r2SCAN gives Sc$_{4}$CoZnGa$_{2}$ [No. 166] (remark: doubtful: it includes the strain energy of another functional's geometry) a formation energy of -0.56 eV per atom. MACE-MPA-0 (machine-learned potential) gives Mg$_{2}$SiGeO$_{6}$ [No. 12] (superlattice period 1 + 1) a bulk modulus of 183 GPa. r2SCAN predicts that TaCo$_{4}$Cu [No. 216] has a density of 11.02 g/cm³, a mean distance to the nearest neighbour of 2.471 Å, a lattice constant a of 6.614 Å and a mean distance from Ta to its 16 nearest neighbours of 2.772 Å. SevenNet-0 (machine-learned potential) predicts that Cu3Sn [P63/mmc] has a formation energy of -0.01 eV per atom. In experiments on Cu3Sn (ε), the formation enthalpy is -31 kJ/mol (298 K). LDA predicts that VCrN [No. 157] (superlattice period 1 + 1) has a calculated band gap of 0.00 eV. vdW-DF-cx gives Zr$_{3}$Ta$_{3}$AlIr [No. 155] (superlattice period 2 + 2) a density of states within about 0.4 eV of the Fermi level of 0.829 states/eV per atom. HSE06 gives RbCs$_{2}$Cu$_{3}$P$_{2}$ [No. 166] a formation energy of -0.35 eV per atom. PBEsol predicts that Ti4ZnRh [P4/mmm] (1 + 1 superlattice) has a density of states within about 0.4 eV of the Fermi level of 0.728 states/eV per atom. PBEsol gives Li₂ReS₃ [R3̄c] a volume of 14.3 Å³ per atom. vdW-DF3-opt2 gives PtPdGe [No. 129] a density of states within about 0.4 eV of the Fermi level of 0.191 states/eV per atom. HSE06+D3 gives a sheet of Te2Se (two layers, turned 180°, Te over Te) (remark: doubtful) an ionization energy of 5.94 eV. r2SCAN gives NbPd$_{3}$ [No. 59] a formation energy of -0.45 eV per atom.